formula & system & theory & remark & binding energy E_b of the tungsten 4f7/2 level with respect to the Fermi energy after calibration to one experimental line [eV] & W 4f7/2 BE shift from the substrate signal [eV] \\
\hline
pristine tungsten (110) substrate & surface W atom (bonded to 10 W, and to 2 O of the adsorbate; 0.1 Å above the adsorbate-free surface's top heavy atom) beside reacted H2O2 (split into 2 × OH (on W)), coverage 0.88 × 10¹⁴ cm⁻² & PBEsol ΔSCF on r2SCAN+rVV10 geometries & its lab check passed, but had no case like this; other products may be lower & 31.55 & 0.16 \\